Formula  Space group  Case  Theory  Theoretical minimum direct band gap [eV]
LiAg2AlF6  Fm-3m, no. 225  -  HSE12s  5.324
SrPbHf2O6  Imm2, no. 44  -  DFT (LDA)  3.634
ScAgSeTe  R-3m  at 1 GPa  DFT (LDA)  1.150
Rb5AuO2Te  P4/mmm, no. 123  same cell size and shape as Rb5AgO2Te  HISS  2.830